PBE0-D3(BJ)//ωB97X-D3(BJ) run on gas-phase dissociative ionization e⁻ + CF2=CFCH=CH2 → CH2CCFCF2 + H⁺ + 2 e⁻, parent molecule: 1,1,2-trifluoro-1,3-butadiene finished: 0 K thermochemical limit for the reaction = 17.93 eV
ωB97M-V//ωB97X-D3(BJ) run on gas-phase dissociative ionization e⁻ + BMe(PH3) → BMe⁺ + PH3 + 2 e⁻ (remark: not checked against measurements; a ground state's spin is unsure) finished: 0 K thermochemical limit for the reaction = 8.79 eV